- KCrF3 (C2/m): r2SCAN+U density 3.38 g/cm³, energy above competing phases 43 meV/atom
- Ca23NiGe4O32 (Cmmm): HSE density 3.61 g/cm³, energy above competing phases 82 meV/atom
- hexagonal Er2FeIr3 (No. 194): r²SCAN density 15.59 g/cm³, energy above competing phases 26 meV/atom, states at Fermi level 0.58 per eV per atom
- tetragonal YCuOSe (No. 129): GGA-PBEsol density 6.49 g/cm³, energy above competing phases 10 meV/atom
- Zr2V6Sb9 (P4/nmm): GGA-PBEsol density 7.96 g/cm³, energy above competing phases 27 meV/atom, states at Fermi level 0.65 per eV per atom
- Na2CdF4 (Pbam): r2SCAN+rVV10 density 4.23 g/cm³, energy above competing phases 23 meV/atom, cohesive energy 3.78 eV/atom
- Tl2CdBr8 (C2/m): r2SCAN+rVV10 density 5.57 g/cm³, energy above competing phases 14 meV/atom, cohesive energy 2.32 eV/atom
- cubic Nb3Cd2N (No. 213): r²SCAN density 9.10 g/cm³, energy above competing phases 100 meV/atom, cohesive energy 4.80 eV/atom, states at Fermi level 0.22 per eV per atom
- NiAs-type VP: r²SCAN density 4.86 g/cm³, cohesive energy 4.95 eV/atom, states at Fermi level 0.381 per eV per atom [experiment: density 5 g/cm³ (hexagonal, theoretical density)]
- theta-Ni2Si (P63/mmc): r²SCAN density 7.56 g/cm³, energy above competing phases 50 meV/atom, cohesive energy 5.14 eV/atom, states at Fermi level 0.56 per eV per atom [experiment: density 7.88 g/cm³ (θ, hexagonal, X-ray)]
- trigonal Nb2IrTe6 (No. 162), nonmagnetic calculation: r2SCAN+rVV10 density 7.69 g/cm³, cohesive energy 4.35 eV/atom, states at Fermi level 0.861 per eV per atom
- hexagonal Ga4SnC4 (No. 186): r²SCAN density 6.26 g/cm³, energy above competing phases 548 meV/atom, cohesive energy 4.46 eV/atom
- monoclinic Nb2Mo2C3 (No. 12): GGA-PBEsol density 8.29 g/cm³, energy above competing phases 37 meV/atom, states at Fermi level 0.47 per eV per atom
- rhombohedral Zn4SeS3 (No. 160): r²SCAN density 4.46 g/cm³, energy above competing phases 9 meV/atom, cohesive energy 3.09 eV/atom
- orthorhombic AgZnGaSe3 (No. 21): r2SCAN+rVV10 density 5.59 g/cm³, energy above competing phases 31 meV/atom, cohesive energy 3.25 eV/atom
- Sn7GeO16 (Immm), no spin: r2SCANh density 6.91 g/cm³